Calculated properties

The etch step *MoOCl2 + *Cl → MoOCl3(g) (the Mo is an adatom, and takes Cl from the terrace) on Mo(110) with 3.6×10¹⁴ Cl/cm² on its terrace (A = 1.12 nm² per surface cell) was studied in rev-vdW-DF2//r2SCAN+rVV10 (remark: not checked against measurements; the open-shell product is less sure), where its overall reaction energy to the desorbed products equals 5.64 eV.

Within RPBE//rev-vdW-DF2, the reaction acac* + CH3OH* → Hacac* + CH3O* on Ru(10-11) (Hacac: acetylacetone (enol), acac: acetylacetonate) (remark: not checked against measurements) is found to have a ΔEr (each adsorbed species calculated separately) of 0.03 eV.